Within r2SCAN+rVV10, Tl2HgS2 [I4/mmm, tetragonal] is found to have a magnetization M of 0.00 μB per atom. IrSn [P-62m, hexagonal] was studied in r2SCAN, where its magnetization M equals 0.00 μB per atom.